Computed values

formula	symmetry	case	theory	remark	result
beta-trisilicon tetranitride	P6_3/m	Cd dopant on a Si site, spin state with total moment 1 μB for defect charge -1 and 0 μB for defect charge -2	HSE06 hybrid DFT	from an extrapolated curve; such barriers missed their lab check, and real ones can be far lower	classical capture barrier from the configuration-coordinate curves (hole capture at charge -2) 0.24 eV
α-gallium mononitride	-	As dopant on a N site neighboring a Ga vacancy, spin state with total moment 1 μB for defect charge 0 and 0 μB for defect charge -1	HISS	the same atoms are lower as another defect; it has rearranged away from the named sites; one vibration describes it poorly; one charge is never the lowest (negative U); such barriers missed their lab check, and real ones can be far lower	classical capture barrier from the configuration-coordinate curves (electron capture at charge 0) 0.29 eV; Marcus capture barrier (electron capture at charge 0) 0.06 eV
4H-carborundum	-	Rh interstitial defect, M_tot = 2 μ_B at q = +1, M_tot = 1 μ_B at q = 0, metastable state at q = 0	r2SCAN meta-GGA	the spin is unsure; the carrier changes its orbital on the way; one vibration describes it poorly; such barriers missed their lab check, and real ones can be far lower	classical capture barrier from the configuration-coordinate curves (hole capture at charge 0) 0.18 eV
zinc-blende Si0.5Ge0.5	-	Ge vacancy neighboring a F interstitial defect, ordered compound, not a random alloy, M_tot(q = +1) = 0 μB, M_tot(q = 0) = 1 μB	HISS	the same atoms are lower as another defect; one charge is never the lowest (negative U); from an extrapolated curve; such barriers missed their lab check, and real ones can be far lower	classical capture barrier from the configuration-coordinate curves (hole capture at charge 0) 0.00 eV
monoclinic hafnium(IV) oxide	P2_1/c	C interstitial defect, M_tot = 0 μ_B at q = 0, M_tot = 1 μ_B at q = -1, metastable state at q = -1	DD-r2SCAN	a lower electronic state was found; one charge is never the lowest (negative U); such barriers missed their lab check, and real ones can be far lower	classical capture barrier from the configuration-coordinate curves (electron capture at charge 0) 0.00 eV; Marcus capture barrier (electron capture at charge 0) 0.00 eV
diamond (carbon)	-	substitutional Hf, spin state with total moment 0 μB for defect charge 0 and 1 μB for defect charge -1	r2SCAN meta-GGA	the carrier changes its orbital on the way; one charge would lose its carrier to a band; from an extrapolated curve; such barriers missed their lab check, and real ones can be far lower	classical capture barrier from the configuration-coordinate curves (electron capture at charge 0) 0.13 eV
corundum (aluminum(III) oxide)	-	C interstitial defect, spin state with total moment 1 μB for defect charge -1 and 0 μB for defect charge -2	DD-r2SCAN	such barriers missed their lab check, and real ones can be far lower	classical capture barrier from the configuration-coordinate curves (electron capture at charge -1) 0.30 eV; Marcus capture barrier (electron capture at charge -1) 0.29 eV
m-zirconium(IV) oxide	-	Li dopant on a Zr site, spin state with total moment 1 μB for defect charge -2 and 0 μB for defect charge -3	HSE06 hybrid DFT	one charge is never the lowest (negative U); the host also self-traps holes; from an extrapolated curve; such barriers missed their lab check, and real ones can be far lower	classical capture barrier from the configuration-coordinate curves (hole capture at charge -3) 0.00 eV; Marcus capture barrier (hole capture at charge -3) 0.00 eV
wurtzite AlN	P63mc	Y on Al's site next to a vacancy of Al, net spin 1 μB at charge -2 and 0 μB at charge -3, in a metastable form at charge -2	r2SCAN meta-GGA	the carrier changes its orbital on the way; such barriers missed their lab check, and real ones can be far lower	classical capture barrier from the configuration-coordinate curves (electron capture at charge -2) 2.44 eV; Marcus capture barrier (electron capture at charge -2) 1.52 eV; Marcus capture barrier (hole capture at charge -3) 0.92 eV
c-elemental silicon	-	Y interstitial defect, spin state with total moment 2 μB for defect charge +1 and 3 μB for defect charge 0	r2SCAN meta-GGA	the spin is unsure; from an extrapolated curve; such barriers missed their lab check, and real ones can be far lower	classical capture barrier from the configuration-coordinate curves (electron capture at charge +1) 0.10 eV; classical capture barrier from the configuration-coordinate curves (hole capture at charge 0) 1.82 eV
monoclinic gallium sesquioxide	-	Li dopant on a Ga site, on Ga bonded to 4 O at 1.84 Å on average, magnetization 1 μB per cell at charge -1 and 0 μB per cell at charge -2, not the lowest-energy form at charge -2	r2SCAN meta-GGA	such barriers missed their lab check, and real ones can be far lower	classical capture barrier from the configuration-coordinate curves (electron capture at charge -1) 0.41 eV; Marcus capture barrier (electron capture at charge -1) 0.72 eV
alpha-quartz SiO2	P3221	F on O's site, net spin 1 μB at charge 0 and 0 μB at charge -1, in a metastable form at charge 0	HSE06 hybrid DFT	one charge is never the lowest (negative U); it has rearranged away from the named sites; one vibration describes it poorly; such barriers missed their lab check, and real ones can be far lower	classical capture barrier from the configuration-coordinate curves (electron capture at charge 0) 0.01 eV; Marcus capture barrier (electron capture at charge 0) 0.01 eV; classical capture barrier from the configuration-coordinate curves (hole capture at charge -1) 1.03 eV; Marcus capture barrier (hole capture at charge -1) 0.27 eV
InGaZnO4 (indium gallium zinc oxide)	P2/m	S dopant on an O site, cation-ordered structure, O site coordinated by 2 Ga + 2 Zn, average distance 2.03 Å, total magnetic moment 0 μB for q = +2 and 1 μB for q = +1, metastable configuration for q = +2	HISS	one charge is never the lowest (negative U); a lower electronic state was found; one vibration describes it poorly; such barriers missed their lab check, and real ones can be far lower	classical capture barrier from the configuration-coordinate curves (hole capture at charge +1) 0.35 eV
Si2N2O (disilicon dinitride oxide)	Cmc2_1	Sn dopant on a Si site, spin state with total moment 1 μB for defect charge -1 and 0 μB for defect charge -2	HISS	one charge is never the lowest (negative U); one vibration describes it poorly; such barriers missed their lab check, and real ones can be far lower	classical capture barrier from the configuration-coordinate curves (electron capture at charge -1) 0.04 eV; Marcus capture barrier (electron capture at charge -1) 0.00 eV; Marcus capture barrier (hole capture at charge -2) 0.97 eV
bixbyite diindium trioxide	Ia-3	In vacancy, on In bonded to 6 O at 2.18 Å on average, magnetization 1 μB per cell at charge -2 and 0 μB per cell at charge -3, not the lowest-energy form at charge -2	HISS	one charge is never the lowest (negative U); such barriers missed their lab check, and real ones can be far lower	classical capture barrier from the configuration-coordinate curves (electron capture at charge -2) 0.00 eV; Marcus capture barrier (electron capture at charge -2) 0.00 eV